Calculated properties

We ran transition-state theory on rev-vdW-DF2//r2SCAN+rVV10 on (cyclopentadienyl)tris(dimethylamido)hafnium adsorbed on a full inhibitor layer of butylphosphonic acid (bound by BuPO3H2 + OH* → PC4H10O3* + H2O; 3.4 per nm²), less one molecule per cell, on a-SiO₂ with a surface OH coverage of 4.1 per nm² (surface cell area 1.45 nm², p = 10 Pa) (remark: not checked against measurements; one patch of a glass that a learned potential made; the slab has a lower form; with estimated vibrations) and found that its log10 θeq of the intact molecule at 250 °C, neglecting reactions is -7.0.
When the isolated neutral Si–Mo diatomic system (CM-frame energies, classical scattering off the repulsive wall of the lowest electronic state found) is calculated with scalar-relativistic PBE0 (remark: not checked against measurements), the σMT(E = 100 eV) is 3.75 Å², the σMT(E = 300 eV) is 2.25 Å², the σMT(E = 1000 eV) is 1.10 Å² and the σMT(E = 3000 eV) is 0.525 Å².
We ran r2SCAN with half a core hole on an O atom (neighbours Zn at 1.95 Å (which has 4 O), Ga at 1.97 Å (4 O), Zn at 2.02 Å (4 O), Zn at 2.18 Å (5 O)) in a-InGaZnO₄ (cooling rate 3 K/ps) (defect-free, melt-quenched sample 2, broadened by 1 eV, energy scale aligned to the experimental peak of ZnO) (remark: not checked against measurements; a learned potential made the glass) and found that its oxygen K-edge photoabsorption cross section at peak 1 of 2 is 1.18 Mb and its O K-edge absorption cross section at the 2nd of 2 peaks is 1.37 Mb.
When a surface Ru atom (bonded to 6 Al and 4 Ru, and to 2 I and Ti of the adsorbate; 0.4 Å above the adsorbate-free surface's top heavy atom) beside intact adsorbed TiI4 on clean RuAl(110) (surface concentration Γ = 1.00 nm⁻²) is calculated with r2SCAN ΔSCF on r2SCAN+rVV10 geometries (remark: its lab check passed, but had no case like this; partly dissociated, with a bond stretched by over 18%; at best metastable, as a reacted form is lower), the ΔBE(Ru 3d5/2) vs. the substrate peak is 0.39 eV, the Ru 3d5/2 BE shift from the substrate line (initial-state part only) is 0.54 eV and the ΔBE_final(Ru 3d5/2) vs. substrate peak is -0.15 eV.
When oxygen interstitial close to the SiO₂/Si₃N₄ interface (1.9 Å deep in the amorphous SiO₂ measured from interface #1, number of Si bonds 2 for charge +2 e and 2 for charge -2 e) is calculated with HSE06 (remark: one site in one model; the defect moves or rebonds away from this site; this method missed its lab check), the isotropic 14N hyperfine splitting constant of the atom bearing the most spin density, in the +1 charge state is 22.5 MHz.
We ran PBE0-D3(BJ)//ωB97X-D3(BJ) on the gas-phase dissociative ionization e⁻ + Hdmae → (CH3)2NCHCH2OH + H⁺ + 2 e⁻ (parent molecule: 2-dimethylaminoethanol) and found that its thermochemical threshold Eth(0 K) is 17.34 eV.
We ran r2SCAN on an O vacancy near the interfaces of Hf₀.₅Zr₀.₅O₂ over SiO₂ on Si(001) (1.8 Å into the amorphous Hf0.5Zr0.5O2 from interface 3, the second interface of SiO2 with Hf0.5Zr0.5O2, at a site bonded to 1 Hf + 1 Si, Fermi level at the VBM of Si, against O2 molecules) (remark: one site in one model; not checked against measurements) and found that its formation energy of the 0 charge state is 5.53 eV.
We ran r2SCAN+rVV10 on the reaction MoO2Cl2 → MoO2Cl* + Cl* at a full inhibitor layer of ethanol (bound by EtOH → C2H5O* + H*; 5.1 per nm²), less one molecule per cell, on bare C54-TiSi₂(001) slab (A = 1.57 nm² per cell) (remark: not checked against measurements; an unconfirmed saddle; other bonds change too; the inhibitors move aside, over an unknown barrier; the slab has a lower form) and found that its ETS relative to the separated reactants is -1.25 eV and its Ea from the adsorbed state is 0.68 eV.
We ran HSE06 on monoclinic (P21/c) HfO2 with N on 9.38% of the anion sites and compensating vacancies on 4.69% of the O sites (stress-free, Hf32O55N6 cell) and found that its ⟨ε^S⟩, static relative permittivity is 18.1, its smallest eigenvalue of the static εr tensor at zero strain change is 16.1, its middle eigenvalue of the static dielectric tensor at fixed strain is 18.4 and its largest principal static dielectric constant at fixed strain is 19.6.
When the band of the bend of AsH bonded to three Al (the higher in wavenumber of 2 such; one mode per cell) at the reacting site after the step AsH2C(CH3)3(g) → AsHC(CH3)3* + H* (at two bonded surface atoms (bare Al and bare As)) on clean AlAs(110) (in-plane cell area of 1.4 nm²) is calculated with PBEsol (remark: the product may have lower forms), the harmonic frequency is 552 1/cm.
We ran HSE06 (partly with r2SCAN force constants) + T-matrix and Boltzmann transport on a substitutional Pb impurity at the C site in 4H-carborundum (4H polytype, C(h) site, q = 0, defect concentration 1×10²⁰ cm⁻³) (remark: the same calculation in r2SCAN missed its lab check; from a small supercell, whose images affect the defect strongly) and found that its mode-averaged phonon-defect scattering rate at 2 THz with only the interatomic force constants (IFCs) perturbed is 0.14 ns⁻¹, its mode-averaged phonon-defect scattering rate at 3 THz with only the interatomic force constants (IFCs) perturbed is 0.72 ns⁻¹, its mode-averaged phonon-defect scattering rate at 4 THz with only the interatomic force constants (IFCs) perturbed is 2.5 ns⁻¹, its mode-averaged phonon-defect scattering rate at 6 THz with only the interatomic force constants (IFCs) perturbed is 24 ns⁻¹, its mode-averaged phonon-defect scattering rate at 8 THz with only the interatomic force constants (IFCs) perturbed is 190 ns⁻¹ and its mode-averaged phonon-defect scattering rate at 12 THz with only the interatomic force constants (IFCs) perturbed is 110 ns⁻¹.
When an O atom (neighbours In at 2.04 Å (which has 5 O), In at 2.04 Å (5 O), In at 2.13 Å (6 O); 2.35 Å from the defect) at an O vacancy (charge +2; the missing O was bonded to 3 In and 1 Zn; nearest metals In at 2.3 Å, In at 2.7 Å, Zn at 2.7 Å, In at 2.8 Å and In at 3.4 Å) in a-InGaZnO (In:Ga:Zn = 5:1:3) (broadening = 1 eV, energy calibrated to expt. ZnO peak) is calculated with r2SCAN with half a core hole (remark: such values missed their lab check; a learned potential made the glass; includes a lasting rearrangement of the glass), the O K-edge XANES onset energy at σ = 0.25 Mb is 531.01 eV, the O K-edge XAS intensity-weighted average energy (IWAE, 528–548 eV) is 538.69 eV, the E_peak (O K-edge XAS, peak 1 of 3) is 533.5 eV, the energy position of oxygen K-edge XANES peak 2 of 3 is 538.7 eV and the E_peak (O K-edge absorption, peak 3 of 3) is 545.2 eV.